Crystal & Case & Method & Remark & Reverse barrier (from the adsorbed products) [eV] & Overall barrier (largest rise from any state to a later one, desorption included) [eV] \\
\hline
hydrogen-terminated silicon (111) with one Si-H bond per top-layer atom & etch step (*Si)3SiH + Br(g) → (*Si)3Si• + HBr(g) (Br• taking H), 1.15 nm² cell & rev-vdW-DF2//r2SCAN+rVV10 & r2SCAN+rVV10 missed its lab check on barriers; a barrierless path may exist; semilocal DFT tends to lower or remove radicals' barriers; the product is barely a minimum; the saddle may be that of another motion & 0.00 & 0.36 \\